[DD-r²SCAN] 4H-SiC, Al_Si-F_i associate, on the hexagonal site of Si, net spin 1 μB at charge -1 and 0 μB at charge -2 (remark: one charge is never the lowest (negative U); the pair isn't bound at some charges; from an extrapolated curve; such values missed their lab check): structural relaxation energy of the q = -1 state from the atomic positions of the q = -2 state = 0.72 eV, SHR in charge state -1, from the geometry of charge state -2 = 18
[DLPNO-CCSD(T)/CBS//B3LYP-D4 plus ωB97M-V/SMD solvation with no outer waters and a literature proton hydration energy] reaction [Bi(C2H3O2)(H2O)6]²⁺ ⇌ [Bi(C2H3O2)(OH)(H2O)4]⁺ + H2O + H⁺ in aqueous solution, ligand, in any protonation state: acetate (remark: the same calculation in ωB97M-V/SMD missed its lab check; the method's mean absolute error on like measurements is 4.4 log units): pK_a at 25 °C = 0.1
[r²SCAN+rVV10] layered hexagonal (held flat) AlN with Y on 8.33% of the cation sites, with the dopants filling adjacent basal planes in turn, stress-free, Al44Y4N48 cell: average volume per cation = 20.65 Å³, c/a axial ratio = 1.259
[r²SCAN+rVV10] SnS-type SiGeSeTe monolayer with an upper Si–Se sublayer and a lower Ge–Te sublayer, in a form that is relaxed from a start with the two planes slid opposite ways, and the metals close together between the chalcogens, on the polar form's lattice (remark: not checked against measurements; the gap closes away from the polar form, so it's sensitive to the k-mesh): total energy with respect to the polar structure = -394.14 meV per 4-atom cell
[HISS] Zn on Si's site near the interface of amorphous SiO2 on amorphous InGaZnO4, 1.0 Å into the amorphous SiO2 from interface 1, at a site bonded to 4 O (remark: one site in one model; includes a wider rearrangement of the stack; involves a charge at which the stack's own anions bond to each other; not converged with the cell's size; the same calculation in HSE06 missed its lab check): Et − Ev (+2/+1), a-InGaZnO4 = 1.48 eV, Et − Ev (+1/-2), a-InGaZnO4 = 2.07 eV
[r²SCAN+rVV10 on r²SCAN geometries] Au_i in amorphous Si2N2O, charge -1, Fermi level at mid-gap, mean over cells' lowest sites (remark: not checked against measurements; a learned potential made the glass): E_sol vs. bulk Au = 1.55 eV, incorporation energy relative to an isolated Au atom = -2.27 eV
[DFT (LDA)] tetragonal (P42/nmc) Hf0.5Zr0.5O2 with Ca on 3.12% of the cation sites and Ta on 6.25% of the cation sites, stress-free, one quasi-random Zr15Hf14Ta2CaO64 cell (remark: the same calculation in r2SCAN+rVV10 missed its lab check; the tetragonal cell is distorted, and is tetragonal only on average): tr(ε^S)/3 (static, relative) = 39.5, minimum principal static dielectric constant (clamped, constant strain) = 24.4, intermediate principal static dielectric constant at constant strain = 43.7, maximum principal value of the clamped static dielectric tensor (constant strain) = 50.4
[RPBE//rev-vdW-DF2] Al(N(CH3)3) adsorbed on Rh(111) precovered with 9.9 AlCl per nm², 1.01 nm² cell (remark: the same calculation in rev-vdW-DF2 missed its lab check on clean surfaces; the surface itself rearranges; the layer rearranges into a higher form than its reference, and a lower one may exist; an adsorbed state may be short-lived): formation energy referenced to solid Al and gas-phase CH4, NH3 and H2 = 3.44 eV, shift in adsorption energy vs. the clean surface (positive if weaker) = 2.03 eV
[rev-vdW-DF2] an antiparallel bilayer of H-WTe2 on SnS2 in AbC BaB stacking, sites lettered from the bottom, anions in capitals, strained to a common lattice (remark: not checked against measurements; rough, as the gap is nearly or fully closed; sensitive to the choice of valence shells): energy relative to AbC AcA stacking = 32.28 meV per unit cell, d_int (distance between the layers' facing atomic planes) = 3.267 Å
[DD-PBE0 on HSE06 geometries] wurtzite GaN (P63mc), Ca on Ga's site next to interstitial Li, charge +1, spin 1/2, about Cs symmetry, nucleus: Ga with 4 N at 1.93 to 1.95 Å, 3.27 Å from the atom with the most spin: ⁶⁹Ga quadrupolar coupling constant CQ = -4.30 MHz, site spin magnetisation (Voronoi-cell integration) = -0.002 electrons
[transition-state theory on rev-vdW-DF2//r²SCAN+rVV10] hydroxylated cubic bixbyite In2O3(111) with 3.4 bridging OH groups per nm², reaction O-GaCl2* + H2O → O-GaCl(OH)* + HCl (co-reactant's ligand exchange; following O-H* + GaCl3 → O-GaCl2* + HCl; the grafted Ga is bonded to one O and one OH of the surface), 1.78 nm² cell (remark: r2SCAN+rVV10 missed its lab check on barriers; a lower path may exist; the barrier may be largely the molecule's release from another site; the products lie above the transition state): base-10 logarithm of the rate constant (s⁻¹) at 400 °C, with the adsorbed state as the initial state = 5.5
[r²SCAN+rVV10] amorphous InGaZnO4, reaction Ga-O + H2O → Ga-OH + H-O of one molecule with one Ga-O bond, at one 1.84 Å bond picked for a low transition state and for a low product, with the attacked Ga bonded to 4 O, and the leaving O to 2 Ga and 1 Zn at angles of 111° and 123° to the bond, in the product (remark: a learned potential made the glass; other bonds change too; the molecule splits at another bond first; the attacked bond doesn't fully break): partial charge of the attacked gallium from Bader analysis = 1.94 e, Bader charge of the leaving oxygen = -1.29 e, q_Bader(O of the molecule) = -1.33 e, Bader charge on the transferred H atom = 0.60 e
[r²SCAN+rVV10] La,Ta co-doped antipolar orthorhombic Pbca Hf0.5Zr0.5O2 with 6.25% La and 6.25% Ta on the cation sites, clamped to the polar phase's (001) plane at -2% biaxial strain, in its own lowest orientation, one quasi-random Hf14Zr14La2Ta2O64 cell: effective coordination number of tantalum = 6.7, average bond length of Ta = 2.052 Å, effective coordination number of oxygen = 3.3, average bond length of O = 2.139 Å
[DFT (r2SCAN)] Si_i in amorphous Ru50Ti50, relaxed from the largest voids, mean over sites (remark: a learned potential made the glass): electrons lost by Si at the lowest-barrier hop's transition state (Bader analysis) = -0.34 e, Bader volume of Si at the transition state of the easiest hop = 15.5 Å³, local moment on the Si atom at the top of the lowest migration barrier = 0 Bohr magnetons, minimum Si–neighbour separation at the saddle point of the most facile hop = 2.33 Å
[PW6B95-D3(BJ)//ωB97X-D3(BJ)] vapor-phase ligand metathesis of ScBr3 with SiH2I2 giving ScBr2I and SiH2BrI (remark: not checked against measurements): activation enthalpy at 298 K relative to the separated reactants on the singlet surface = 3.7 kJ/mol
[r²SCAN molecular dynamics] β-Si3N4(0001) with 6.0 NH2 and 6.0 NH per nm², then modified (NH2 replaced by Br: 0.7 per nm²), recoil ejection of Br from the surface, kick along the outward normal to the Br atom, which has 1 Br-Si bond to the surface and lies 0.28 Å below the highest atom, 1.50 nm² cell at 0 K, one trajectory after a recoil of 6.064 eV: PE gain (t = 14.8 fs) = 0.67 eV, PE gain (t = 28.3 fs) = 1.45 eV, PE gain (t = 44.8 fs) = 2.14 eV, PE gain (t = 61.3 fs) = 2.53 eV, PE gain (t = 79.3 fs) = 2.82 eV
[r²SCAN+rVV10] (110)-oriented SrZrO3/BaZrO3 perovskite superlattice, 1 and 1 cation planes in turn, stress-free, space group P42/nmc, pseudocubic axes a ≤ b (remark: not checked against measurements): unit cell parameter a = 4.151 Å, lattice constant b = 4.151 Å, lattice parameter c = 4.147 Å, cell volume divided by the number of formula units = 71.45 Å³, average bond angle at anions shared by neighboring octahedra = 162.5 degrees
[hybrid DFT (HSE06)] wurtzite AlN, Li_Al-Li_Al associate, in its lowest form at each charge (remark: the pair may not be bound; not checked against measurements): defect relaxation volume in charge state -2 at EF = E_VBM = 7.8 Å³, relaxation volume of the defect with charge -2, electron chemical potential at the CBM = -6.2 Å³, biaxial strain coefficient of the formation energy ((001) plane, tensile strain positive) in charge state -2, Fermi energy at the valence-band maximum = -407 meV/%, minimum ∂E_form/∂ε over orientations, uniaxial tension along [100] with lateral relaxation, charge state -2, Fermi level at Ev = -165 meV/%, max. dE_f/dε over orientations (uniaxial stress ∥ [100], tensile ε > 0, q = -2, EF = E_VBM) = -134 meV/%
[optB88-vdW//rev-vdW-DF2] HfF3 adsorbed on Si-terminated HfSi(210) (axes b < c < a) (remark: the same calculation in rev-vdW-DF2 missed its lab check on binding energies): Gibbs adsorption energy within the harmonic approximation at 200 °C and 10 Pa = -1.88 eV, Gibbs adsorption energy within the harmonic approximation at 300 °C and 10 Pa = -1.61 eV, Gibbs adsorption energy within the harmonic approximation at 400 °C and 10 Pa = -1.33 eV
[r²SCAN ΔSCF on r²SCAN+rVV10 geometries] clean (001) face of HfO2 in the monoclinic phase, surface O atom (bonded to 2 Hf, and to Al of the adsorbate; 0.1 Å above the adsorbate-free surface's top heavy atom) beside reacted AlCl3 (split into AlCl2 (on Hf and O) and Cl (on Hf)), coverage 0.95 per nm² (remark: its lab check passed, but had no case like this; the surface is metastable, as it has a lower form; other products may be lower): BE(O 1s) relative to E_vac of the surface prior to adsorption (single-line experimental calibration) = 536.21 eV, O 1s BE shift from the substrate signal = 0.17 eV, initial-state component of the O 1s binding energy shift with respect to the substrate line = -0.22 eV, final-state term of ΔEB(O 1s) relative to the substrate peak = 0.39 eV
[binary-encounter-Bethe (BEB) theory on G0W0 levels//ωB97X-D3(BJ)] gaseous HF, name: hydrogen fluoride (remark: not checked against measurements): electron ionization (EI) cross-section peak energy = 116 eV
[harmonic transition-state theory on optB88-vdW//rev-vdW-DF2] dissociation of adsorbed SiH3Cl into adsorbed SiH2Cl and H on the F-covered, Si-terminated NbSi2(10-12) surface (16.3 F nm⁻²), 1.53 nm² cell (remark: the same calculation in rev-vdW-DF2 missed its lab check on clean surfaces' barriers; the surface itself rearranges; an adsorbed state may be short-lived; the layer rearranges into a higher form than its reference, and a lower one may exist; the layer has a lower arrangement that the search missed; the layer rearranges into a lower form than its reference; may include a further rebuilding of the surface; only an estimate, as no saddle converged; may be too fast, as any rise to the separated fragments isn't counted): base-10 logarithm of the per-site reverse rate constant in s⁻¹ at 300 °C and unit coverages = 8.9
[r²SCAN+rVV10] Hf0.5Zr0.5O2:Er (Pca2₁, 6.25% cation-site substitution, 1.56% of O sites vacant for charge balance), (111) film at 0% biaxial strain, one quasi-random Hf15Zr15Er2O63 cell, lowest unconstrained path found for polarization reversal in 32 formula units (remark: 4f levels left out): transition-state cell volume normalised by the number of cation sites = 33.74 Å³, calculated band gap (at the transition state) = 4.23 eV
[hybrid DFT (HSE06)] HfZrO4 (Pc), W on Hf's site next to interstitial H, polar orthorhombic phase, Hf and Zr in alternate (001) planes, charge -2, spin 1/2, about C1 symmetry, nucleus: Zr with 7 O at 2.05 to 2.22 Å, 3.44 Å from the atom with the most spin (remark: hardly checked against measurements for such a metal; the isotropic part is numerically unsure by about 3 MHz; the isotropic part lacks core polarization): isotropic component of the ⁹¹Zr hyperfine tensor = -10.2 MHz
[r²SCAN on r²SCAN+rVV10 geometries] Ru(0001), with a full layer of H in fcc hollows, C atom (bonded to 3 H and Al) of intact adsorbed AlMeCl2, coverage 0.99 per nm²: C Bader charge (ground state) = -0.72 e, atoms-in-molecules (AIM) charge on C with the core vacancy present and its charge counted = -1.38 e, ΔN_Bader of the adsorbate (core-hole state minus ground state, overestimates charge transfer) = 0.29
[r²SCAN+rVV10] TiO2-terminated tetragonal SrTiO3(001), initially clean, with 5.0 HF nm⁻² adsorbed, 1.21 nm² cell (remark: a rebuilt layer, which a real surface needn't reach): HOMO level of the slab's upper half relative to vacuum = -6.76 eV, lowest unoccupied state in the upper half of the slab, referenced to the vacuum level = -4.29 eV
[DFT (r2SCAN)] amorphous InZnO_x (In/Zn = 1/1), In atom (bonded to 4 O; to 5 O without the defect; 2.94 Å from the defect) at interstitial H (charge -1; as H on metal; nearest metals In at 1.8 Å, In at 2.7 Å, Zn at 2.9 Å, In at 2.9 Å and Zn at 3.5 Å) (remark: not checked against measurements; a learned potential made the glass; the structure isn't a minimum in HSE06; usually not the lowest form at this charge; without the cell's charged background, about 0.2 eV higher per unit of positive charge; with the core hole its sign may differ): initial-state In 1s core-level shift (CLS) from the mean In binding energy in the defect-free film = -0.08 eV, change in the atom's initial-state In 1s binding energy on introducing the defect = -0.07 eV
[DFT (r2SCAN)] amorphous InZnO_x (In/Zn = 1/2), O atom (bonded to 3 In and 1 Zn; 3.52 Å from the defect) at interstitial H (charge +1; as a hydroxyl; nearest metals Zn at 2.3 Å, In at 2.5 Å, In at 2.6 Å, In at 2.8 Å and In at 2.9 Å) (remark: such values missed their lab check; a learned potential made the glass; the sign means little, as η is near 1): ¹⁷O quadrupolar coupling constant C_Q = 1.88 MHz, quadrupole asymmetry parameter η = 0.90
[r²SCAN on HSE06 geometries] HfSiO4 (I41/amd), Co on Hf's site, charge -2, spin 3/2, about Cs symmetry, nucleus: O with 1 Si at 1.60 Å, 1 Co at 2.05 Å and 1 Hf at 2.16 Å, 2.05 Å from the atom with the most spin: site spin magnetisation (Voronoi-cell integration) = 0.036 electrons
[DD-PBE0] O-site F dopant in amorphous InGaZnO (In/Ga/Zn = 5/1/6), at an O site originally bonded to Zn at 1.90 Å, Zn at 1.93 Å, In at 2.09 Å (remark: a learned potential made the glass; not checked against measurements; one site in one model; includes a lasting rearrangement of the glass): Fermi level, counted upwards from the conduction band minimum, at which the ion takes two electrons and parts into a neutral O vacancy and a distant ion (charge +1) = 0.49 eV
[DFT (r2SCAN)] A-La2O3, Si_La-Si_La associate, charge 0: O Bader charge (one atom, 1.5 Å from the defect center) = -1.52 e, O Bader charge (one atom, 2.0 Å from the defect center) = -1.54 e, mean Bader charge on 2 O atoms at 2.3 Å from the defect centre = -1.54 e, mean Bader charge on 2 O atoms at 3.2 Å from the defect centre = -1.56 e, mean Bader charge on 2 La atoms at 3.4 Å from the defect centre = 2.10 e, O Bader charge (one atom, 3.5 Å from the defect center) = -1.39 e
[PBE0-D3(BJ) on r²SCAN+rVV10 geometries] GeS2 glass, one CO2 molecule (remark: not checked against measurements; a learned potential made the glass; in some cells the barrier is only a lower bound for its path): energy barrier for permeation from the gas phase to the highest saddle point on the most favourable path through the glass, median across 5 simulation cells = 0.25 eV